According to PBEsol, Pd3Ni5 (P2/m) (+0.75% [100]/[010] shear strain) has a mean nearest-neighbour (NN) spacing of 2.514 Å, a shortest bond length from Ni to its first coordination sphere of 2.485 Å and a longest Ni–X distance (X = first-shell neighbor) of 2.723 Å.
According to LDA, TaSi (Cmmm) (on the lattice of ZrSi) has a mean nearest-neighbour (NN) spacing of 2.719 Å and a mean Ta-site bond distance (CN = 12) of 2.908 Å.
At the PBEsol level, Sc2InGaO6 (R3) (+1.5% [0001]/[11-20] shear strain) shows a mean nearest-neighbour (NN) spacing of 2.013 Å, a shortest bond length from O to its first coordination sphere of 1.954 Å and a longest O–X distance (X = first-shell neighbor) of 2.270 Å.
According to PBEsol, Hg3SeTe2 (P-3m1) (lattice parameters set to Cd3SeTe2 values) has a mean nearest-neighbour (NN) spacing of 2.919 Å and a mean Hg-site bond distance (CN = 6) of 2.945 Å.